Computed values

1. clean Ge(001)-2×1, reaction SiH3CH3(g) → SiH2CH3* + H* (dissociative adsorption; SiH2CH3 goes to the Sn atom and H to the Ge atom) at neighbouring atoms of two dimers in one row (bare Ge and bare Sn), 2.56 nm² cell: rev-vdW-DF2//r2SCAN+rVV10 (remark: not checked against measurements) precursor-state adsorption energy before reaction (negative = bound) -0.37 eV, reaction energy with the separated reactants as the zero of energy, to the product -0.72 eV
2. a-SiO2 with 4.1 OH/nm², reaction O-H* + (O)2Si(OEt)2* → (O)3Si(OEt)* + EtOH (later ligand exchange; following O-H* + Si(OEt)4 → O-Si(OEt)3* + EtOH and then O-H* + O-Si(OEt)3* → (O)2Si(OEt)2* + EtOH; the grafted Si is bonded to two O of the surface), 1.45 nm² cell: RPBE//r2SCAN+rVV10 (remark: r2SCAN+rVV10 missed its lab check on barriers; may be largely strain; one patch of a glass that a learned potential made) ΔE‡ 2.07 eV, activation energy of the reverse reaction starting from the adsorbed products 1.14 eV
3. amorphous Ga-Zn mixed oxide with a molar Ga-to-Zn ratio of 1:2, Zn atom (bonded to 4 O; 3.96 Å from the defect) at interstitial H (charge -1; as H on metal; nearest metals Zn at 1.6 Å, Zn at 1.8 Å, Zn at 2.8 Å, Zn at 3.2 Å and Ga at 3.3 Å): r2SCAN (remark: not checked against measurements; a learned potential made the glass; usually not the lowest form at this charge; includes a lasting rearrangement of the glass; without the cell's charged background, about 0.2 eV higher per unit of positive charge; with the core hole its sign may differ) initial-state zinc 1s core-electron binding energy minus its mean value in the film without defects -0.02 eV, initial-state contribution to the Zn 1s binding energy shift, referenced to the same atom with no defect present 0.06 eV
4. tetragonal lead titanate (space group No. 99), Zn-for-Pb substitution: HSE06 stable dopant charge state q (the only one) 0.00 e
5. bare Si(100) slab with p(2×2) dimer buckling, C atom (bonded to N and 2 C; one of 2 alike) of intact adsorbed benzotriazole, coverage 0.85 per nm²: r2SCAN on r2SCAN+rVV10 geometries (remark: less sure, as electrons probably drifted into a level that the hole pulls down) final-state partial charge on C from Bader analysis, including the charge of the core hole -0.77 e, adsorbate's uptake of Bader electrons in response to core ionisation (overstates the charge transfer) 0.41
6. HfO2 (polar orthorhombic Pca2₁) doped with Mg on 3.12% of the cation sublattice and charge-balanced by vacancies on 1.56% of O sites, (001) film at -1% biaxial strain, one quasi-random Hf31MgO63 cell, uniform polarization reversal with the polar and spacer layers swapping roles: r2SCAN+rVV10 (remark: not checked against measurements) activation barrier for ferroelectric switching 79.9 meV per formula unit, energy difference between the reversed and initial states at fixed dopant positions 21.0 meV per formula unit, ½ΔP on switching, c-axis component 54.1 μC/cm2
7. hydroxylated monoclinic HfO2(-111), with 2.3 terminal OH and 2.3 bridging OH per nm², I atom (in HfI3; bonded to Hf, and to Hf of the surface; accepting 2 H bonds from O; one of 2 alike) of the adsorbed product of the step O-H* + HfI4 → O-HfI3* + HI, coverage 0.76 per nm²: HSE06 ΔSCF on r2SCAN+rVV10 geometries (remark: not checked against measurements; the product may have lower forms) I 3d5/2 XPS chemical shift referenced to the I atom bonded to Hf in the free HfI4 molecule -2.23 eV
8. gaseous RuMe⁻, anion of: methylruthenium: ωB97M-V//ωB97X-D3(BJ) (remark: spin-contaminated) GS spin multiplicity 3